ordered Ga0.5Al1.5AsBi (No. 156) by LDA => frequency of the lowest Γ-point optical mode (negative values denote imaginary frequencies) 31.51 1/cm
GaTi3C (No. 63), -2.4% axial strain in the [001] direction by PBEsol => frequency of the lowest Γ-point optical mode (negative values denote imaginary frequencies) 139.2 1/cm
BiLaBa2O6 (No. 12), uniaxial [010] strain of -4.5%, laterally clamped by HSE06 => frequency of the lowest Γ-point optical mode (negative values denote imaginary frequencies) 31.21 1/cm
ordered Ti2Sn0.5Ge0.5AsTe2 (No. 121) by r2SCAN+D3(BJ) => frequency of the lowest Γ-point optical mode (negative values denote imaginary frequencies) 73.49 1/cm
Ag2Ga2STe3 (C2), at 4.5 GPa by HSE06 => frequency of the lowest Γ-point optical mode (negative values denote imaginary frequencies) 25.63 1/cm
Al2In4P3Sb3 (No. 156), -0.8% axial strain in the [11-20] direction by MACE-MPA-0 (machine-learned potential) => frequency of the lowest Γ-point optical mode (negative values denote imaginary frequencies) 25.64 1/cm
CuNb2S5O (P1) by PBEsol => frequency of the lowest Γ-point optical mode (negative values denote imaginary frequencies) 79.50 1/cm
WRb3O3F3 (No. 146), +1.5% [1-100]/[11-20] shear strain by PBEsol => frequency of the lowest Γ-point optical mode (negative values denote imaginary frequencies) 52.98 1/cm, ⟨ε∞⟩ 2.538, mean long-wavelength refractive index 1.593
ordered Hg0.25Zn0.75Te (No. 156) by Stillinger-Weber (force field) => frequency of the lowest Γ-point optical mode (negative values denote imaginary frequencies) 31.57 1/cm
MoPt2-type VPt2 (Immm), -1.5% biaxial strain in the (010) plane by r2SCAN => frequency of the lowest Γ-point optical mode (negative values denote imaginary frequencies) 108.2 1/cm
Ta2Ba3O8 (No. 166) by MACE-MPA-0 (machine-learned potential) => frequency of the lowest Γ-point optical mode (negative values denote imaginary frequencies) -82.72 1/cm
VTiCSi (No. 164) by PBEsol => frequency of the lowest Γ-point optical mode (negative values denote imaginary frequencies) 128.5 1/cm, basal-plane ρe-ph at 300 K 12.11 uOhm cm, c-axis ρe-ph at 300 K 32.63 uOhm cm, λep 0.242, electron mean free path at 300 K 10.11 nm